Simulation summary

| formula | symmetry | system | functional | remark | result | observed |
|---|---|---|---|---|---|---|
| BaZn2Si | Pmmn | - | PBEsol | - | heat of formation -0.22 eV/atom | - |
| Ag3PSe4 | Pmn21 | -3% biaxial strain in the (001) plane | r²SCAN | - | electron band mass 0.19 mₑ | - |
| Ni5Cu | P-6m2 | - | r²SCAN | - | magnetization M 0.57 μ_B/atom | - |
| MnSrSb₂ | #129 | (001) in-plane biaxial strain of -0.75% | HSE06 | - | magnetization M 0.00 μ_B/atom | - |
| MnS (manganese sulfide) | #194 | - | HSE06 | not the ground state | maximum spin magnetic moment on a single atom 3.933 μB | MnS (α, Fm-3m): ordered moment = 5 μB (for Mn, low temperature, neutron diffraction) |
| Pd₃Mn₃Fe | #8 | - | PBEsol | not the ground state | mean distance between the manganese site and the 12 closest atoms 2.713 Å | - |
| RhIrMoW | #47 | - | rev-vdW-DF2 | - | mean density of states in a window of roughly ±0.2 eV centred on E_F 0.476 states/eV per atom; mean Fermi speed 7.049 10⁵ m/s; shear modulus (VRH average) 174.9 GPa; polycrystalline Young's modulus (Hill) 443.8 GPa; Poisson's ratio (Voigt–Reuss–Hill average) 0.269; polycrystalline longitudinal sound velocity 5.840 km s⁻¹ | - |
| BiZnAg | #12 | (010) in-plane biaxial strain of +1.2% | HSE06 | - | average volume per atom 23.3 Å³/atom | - |